DFT results

| Formula | Space group | System | Method | Remark | Result |
|---|---|---|---|---|---|
| AgEuSeF | - | (101) slab, about 11 Å thick | r²SCAN | doubtful | E_vac − EF 3.74 eV |
| tetragonal SnCuSb2 | I-42d, #122 | (110) face, 10.9 Å film | r²SCAN | - | ⟨dNN⟩ 2.587 angstrom; z_max − z_min of the slab's atomic positions 9.496 angstrom; shortest interatomic distance 2.495 angstrom |
| hexagonal Cu3Pd | P63/mmc, #194 | neutral hydrogen interstitial, 24-atom cell | mBEEF | - | electronic DOS in a window of about ±0.4 eV centered on the Fermi energy 0.290 states/eV per atom |
| orthorhombic Au5Ni3 | Cmmm, #65 | - | r²SCAN | - | electronic DOS in a window of about ±0.4 eV centered on the Fermi energy 0.904 states/eV per atom; spin polarisation of the electronic states near the Fermi level -62.22 %; max. atomic spin moment ms 0.754 μB |